Calculated properties

1. low-cristobalite SiO2(101) (single-silanol coverage: 4.9 nm⁻²), band of the Si-O stretch of OH bonded to Si (mixed with the motion of the slab's own bonds; the lower in wavenumber of 2 such; one mode per cell) at the reacting site after the step O-SiMe3* + ZrCl4 → O-ZrCl3* + SiMe3Cl (earlier: SiMe3(NMe2) binds at O-H and loses NMe2 as HNMe2), 1.6 nm² surface cell: PBEsol (remark: such values missed their lab check in r2SCAN+rVV10; the product may have lower forms) harm. freq. 913 1/cm